crystal; space group; theory; real permittivity ε′ at 633 nm; imaginary dielectric function ε_2(633 nm)
tetragonal Ir₂ZrAl; I4/mmm; r²SCAN; 17; 14
CaCu2In2; C2/m; r²SCAN; -8.7; 11
tetragonal Y₂Pd₃AgGe₄; P4̄m2; r²SCAN; -5.9; 13
hexagonal Sr₂RhGa₃; P6₃/mmc; r²SCAN; -0.73; 16
CrAl3; I4/mmm; r²SCAN; 5.7; 29
rhombohedral Mg₂Cu₃Zn; R3̄m; r²SCAN; -17; 11
cubic HfCu₂Zn; Fm3̄m; r²SCAN; -6.0; 16
tetragonal RbAg₅Se₃; P4/nbm; r²SCAN; 9.5; 3.4
monoclinic In₅Bi; C2/m; r²SCAN; -32; 27
orthorhombic Sr₂Pt₉Al₁₆; Immm; r²SCAN; -6.9; 13
hexagonal Zr₃Ni₂PtZn₃; P6̄2m; r²SCAN; 9.2; 28
tetragonal LaIrAs; I4₁md; r²SCAN; 5.9; 18
orthorhombic Ti₄GaN₂; Cmcm; r²SCAN; 1.3; 17
tetragonal SrCu₂Si₂; I4/mmm; r²SCAN; 0.66; 8.2
cubic MnNi₄Pd; F4̄3m; r²SCAN; -4.1; 23
orthorhombic Y₃SbSe₂; Immm; r2SCAN+rVV10; 1.7; 2.4
tetragonal Mg₅Rh₄Ir; P4/mmm; r²SCAN; -5.6; 8.8
Hf4GaC2S; P-6m2; r²SCAN; 1.1; 17
Sr2Au4In2Al; I4/mmm; r²SCAN; -12; 11
trigonal strontium digermanide; -; r²SCAN; 18; 17
Rh2WIn; P4/mmm; r²SCAN; -3.5; 26
tetragonal Ba₂MgPd₄Ge₃; P4̄m2; r²SCAN; -5.7; 10
tetragonal MgCrIn₅; P4/mmm; r²SCAN; -18; 25
orthorhombic Ru₃GaAl₂; Cmmm; r²SCAN; -3.3; 3.2
Y2NiRh3Ga4; P-4m2; r²SCAN; -4.9; 15
tetragonal Ni₆GeAs; P4/mmm; r²SCAN; -16; 27
orthorhombic Y₂AgTe; Cmcm; r2SCAN+rVV10; -2.3; 7.3
Pd3Ag2Au4; C2/m; r²SCAN; -6.8; 15
tetragonal YCuBN; P4/nmm; r²SCAN; -4.1; 5.5
Mg4PdPt; C2/m; r²SCAN; -9.6; 11
tetragonal YFeRh₄Ga₂; P4/mmm; r²SCAN; 8.2; 24
tetragonal Pt₄Cu₃Al; I4/mmm; r²SCAN; -3.7; 18